Simulation summary

Ni4PdO5 (I4/m) was studied in r2SCAN linear response, Monte Carlo, where its linear-response Néel temperature TN equals 486 K.
Bi1 O4 Sc2 Zr1 (P4/mmm, no. 123) was studied in r²SCAN, where its heat of formation equals -3.11 eV atom⁻¹.
Within GGA-PBE, holmium oxychloride (P4/nmm, no. 129) is found to have a heat of formation of -3.09 eV atom⁻¹. Experimentally, it has a formation enthalpy of -991 kJ/mol (298 K).
Na1 P1 Zn1 (P4/nmm, no. 129) was studied in r²SCAN, where its heat of formation equals -0.53 eV atom⁻¹.
B2 Li2 O5 Zn1 (P21, no. 4) was studied in r²SCAN, where its net spin moment equals 0.00 μB/atom.
Fe2 Li1 Mn3 S6 (C2, no. 5) (transition: Curie) was studied in r2SCAN linear response, where its Weiss temperature from linear-response exchange parameters equals -1109 K, its energy width of the spin-wave dispersion from a linear-response (LR) calculation equals 145 meV and its Dsw (linear response) equals 430 meV Å².
Ca1 Na1 Sb1 (F-43m, no. 216) was studied in r2SCAN+rVV10, where its volume equals 32.9 Å3/atom.
Within r2SCAN+rVV10, B2 Cr1 K2 O6 (R-3m, no. 166) is found to have a heat of formation of -2.38 eV atom⁻¹.